Sb substituting for Si at the coincidence interface of Si-terminated CoSi2(111) with two sheets of graphene, one solute atom per 1.10 nm², matched at 3:7 surface cells, rotated by 10.9°, graphene strained by 0.1% and 0.1% | r²SCAN+rVV10 (remark: not checked against measurements; an idealized interface, with no sites tried inside the graphene) | free-surface segregation energy from a substitutional site in bulk CoSi2 (negative if bound) (solute on the graphene fracture surface): 2.46 eV